Simulation summary

Na₂RuO₃ in C2/c by r²SCAN => root-mean-square displacement of Na along one axis at 298 K 0.095 Å, root-mean-square displacement of Ru along one axis at 298 K 0.058 Å, root-mean-square displacement of O along one axis at 298 K 0.075 Å
Y3CuSiSe7 in P63 by r²SCAN => root-mean-square displacement of Y along one axis at 298 K 0.098 Å, root-mean-square displacement of Cu along one axis at 298 K 0.123 Å, root-mean-square displacement of Si along one axis at 298 K 0.087 Å, root-mean-square displacement of Se along one axis at 298 K 0.092 Å
tetragonal molybdenum disilicide by r²SCAN => root-mean-square displacement of Mo along one axis at 298 K 0.044 Å, root-mean-square displacement of Si along one axis at 298 K 0.060 Å
M'-erbium tantalate by r²SCAN => root-mean-square displacement of Er along one axis at 298 K 0.062 Å, root-mean-square displacement of Ta along one axis at 298 K 0.055 Å, root-mean-square displacement of O along one axis at 298 K 0.075 Å
CdVO₃ in Pnma by r2SCAN+U => root-mean-square displacement of Cd along one axis at 298 K 0.093 Å, root-mean-square displacement of V along one axis at 298 K 0.075 Å, root-mean-square displacement of O along one axis at 298 K 0.099 Å
K₄PtAs₂ in R3̄m by r2SCAN+rVV10 => root-mean-square displacement of K along one axis at 298 K 0.175 Å, root-mean-square displacement of Pt along one axis at 298 K 0.140 Å, root-mean-square displacement of As along one axis at 298 K 0.158 Å
BaAgScS3 in P21/m by r²SCAN => root-mean-square displacement of Ag along one axis at 298 K 0.140 Å, root-mean-square displacement of Ba along one axis at 298 K 0.107 Å, root-mean-square displacement of Sc along one axis at 298 K 0.093 Å, root-mean-square displacement of S along one axis at 298 K 0.099 Å
Sr₂CuCrO₃S in P4/nmm by r²SCAN => root-mean-square displacement of Sr along one axis at 298 K 0.076 Å, root-mean-square displacement of Cu along one axis at 298 K 0.131 Å, root-mean-square displacement of Cr along one axis at 298 K 0.061 Å, root-mean-square displacement of O along one axis at 298 K 0.085 Å, root-mean-square displacement of S along one axis at 298 K 0.087 Å
CuTiO3 in P-1 by r²SCAN => root-mean-square displacement of Cu along one axis at 298 K 0.078 Å, root-mean-square displacement of Ti along one axis at 298 K 0.069 Å, root-mean-square displacement of O along one axis at 298 K 0.079 Å
Bi2MnTe4 in R-3m by r2SCAN+rVV10 => root-mean-square displacement of Bi along one axis at 298 K 0.119 Å, root-mean-square displacement of Mn along one axis at 298 K 0.121 Å, root-mean-square displacement of Te along one axis at 298 K 0.109 Å
indium antimonate in Cmmm by r²SCAN => root-mean-square displacement of In along one axis at 298 K 0.062 Å, root-mean-square displacement of Sb along one axis at 298 K 0.055 Å, root-mean-square displacement of O along one axis at 298 K 0.079 Å
BaMg₅As₄ in P3̄m1 by r²SCAN => root-mean-square displacement of Ba along one axis at 298 K 0.097 Å, root-mean-square displacement of Mg along one axis at 298 K 0.115 Å, root-mean-square displacement of As along one axis at 298 K 0.093 Å
Y₃RhO₆ in R3̄ by r²SCAN => root-mean-square displacement of Y along one axis at 298 K 0.067 Å, root-mean-square displacement of Rh along one axis at 298 K 0.057 Å, root-mean-square displacement of O along one axis at 298 K 0.078 Å
Zn3CrN4 in Pmn21 by r²SCAN => root-mean-square displacement of Zn along one axis at 298 K 0.078 Å, root-mean-square displacement of Cr along one axis at 298 K 0.057 Å, root-mean-square displacement of N along one axis at 298 K 0.073 Å
Ba₂ScO₃F in I4mm by r²SCAN => root-mean-square displacement of Ba along one axis at 298 K 0.084 Å, root-mean-square displacement of Sc along one axis at 298 K 0.071 Å, root-mean-square displacement of O along one axis at 298 K 0.099 Å, root-mean-square displacement of F along one axis at 298 K 0.127 Å
barium antimonate in P3̄1m by r²SCAN => root-mean-square displacement of Ba along one axis at 298 K 0.095 Å, root-mean-square displacement of Sb along one axis at 298 K 0.069 Å, root-mean-square displacement of O along one axis at 298 K 0.092 Å
Pt₂SnS₆ in C2/m by r2SCAN+rVV10 => root-mean-square displacement of Pt along one axis at 298 K 0.070 Å, root-mean-square displacement of Sn along one axis at 298 K 0.090 Å, root-mean-square displacement of S along one axis at 298 K 0.085 Å
CuInSe2 in I-42m by r2SCAN+rVV10 => root-mean-square displacement of Cu along one axis at 298 K 0.171 Å, root-mean-square displacement of In along one axis at 298 K 0.141 Å, root-mean-square displacement of Se along one axis at 298 K 0.140 Å
Ba₂Ge₂Se₅ in Pnma by r2SCAN+rVV10 => root-mean-square displacement of Ba along one axis at 298 K 0.117 Å, root-mean-square displacement of Ge along one axis at 298 K 0.121 Å, root-mean-square displacement of Se along one axis at 298 K 0.120 Å
dehydroxylated pyrophyllite (Al₂Si₄O₁₁) in P1̄ by r2SCAN+rVV10 => root-mean-square displacement of Al along one axis at 298 K 0.074 Å, root-mean-square displacement of Si along one axis at 298 K 0.071 Å, root-mean-square displacement of O along one axis at 298 K 0.098 Å
CsDyS₂ in P6₃/mmc by r2SCAN+rVV10 => root-mean-square displacement of Cs along one axis at 298 K 0.119 Å, root-mean-square displacement of Dy along one axis at 298 K 0.086 Å, root-mean-square displacement of S along one axis at 298 K 0.092 Å
NaAgF₄ in I4/mcm by r²SCAN => root-mean-square displacement of Na along one axis at 298 K 0.126 Å, root-mean-square displacement of Ag along one axis at 298 K 0.098 Å, root-mean-square displacement of F along one axis at 298 K 0.132 Å
SrSO4 in P6422 by r²SCAN => root-mean-square displacement of Sr along one axis at 298 K 0.097 Å, root-mean-square displacement of S along one axis at 298 K 0.096 Å, root-mean-square displacement of O along one axis at 298 K 0.125 Å
SrMnGe in P4/nmm by r2SCAN+rVV10 => root-mean-square displacement of Sr along one axis at 298 K 0.095 Å, root-mean-square displacement of Mn along one axis at 298 K 0.093 Å, root-mean-square displacement of Ge along one axis at 298 K 0.089 Å
SrBPO5 in P3121 by r²SCAN => root-mean-square displacement of Sr along one axis at 298 K 0.086 Å, root-mean-square displacement of B along one axis at 298 K 0.077 Å, root-mean-square displacement of P along one axis at 298 K 0.068 Å, root-mean-square displacement of O along one axis at 298 K 0.098 Å
chalcopyrite-type zinc tin phosphide by r²SCAN => root-mean-square displacement of Zn along one axis at 298 K 0.100 Å, root-mean-square displacement of Sn along one axis at 298 K 0.087 Å, root-mean-square displacement of P along one axis at 298 K 0.087 Å
TlTaWO₆ in Ima2 by r²SCAN => root-mean-square displacement of Tl along one axis at 298 K 0.235 Å, root-mean-square displacement of Ta along one axis at 298 K 0.075 Å, root-mean-square displacement of W along one axis at 298 K 0.070 Å, root-mean-square displacement of O along one axis at 298 K 0.092 Å
AgMg₂InS₄ in I4̄2m by r²SCAN => root-mean-square displacement of Ag along one axis at 298 K 0.165 Å, root-mean-square displacement of Mg along one axis at 298 K 0.119 Å, root-mean-square displacement of In along one axis at 298 K 0.112 Å, root-mean-square displacement of S along one axis at 298 K 0.114 Å
Mg₂NiO₃ in P3̄m1 by r2SCAN+U => root-mean-square displacement of Mg along one axis at 298 K 0.063 Å, root-mean-square displacement of Ni along one axis at 298 K 0.058 Å, root-mean-square displacement of O along one axis at 298 K 0.064 Å
LiMnVF₆ in P4₂nm by r2SCAN+U => root-mean-square displacement of Li along one axis at 298 K 0.138 Å, root-mean-square displacement of Mn along one axis at 298 K 0.095 Å, root-mean-square displacement of V along one axis at 298 K 0.082 Å, root-mean-square displacement of F along one axis at 298 K 0.115 Å
Chevrel-phase SrMo₆S₈ by r²SCAN => root-mean-square displacement of Sr along one axis at 298 K 0.136 Å, root-mean-square displacement of Mo along one axis at 298 K 0.083 Å, root-mean-square displacement of S along one axis at 298 K 0.101 Å
NiTiF₆ in R3̄ by r2SCAN+U => root-mean-square displacement of Ni along one axis at 298 K 0.081 Å, root-mean-square displacement of Ti along one axis at 298 K 0.076 Å, root-mean-square displacement of F along one axis at 298 K 0.112 Å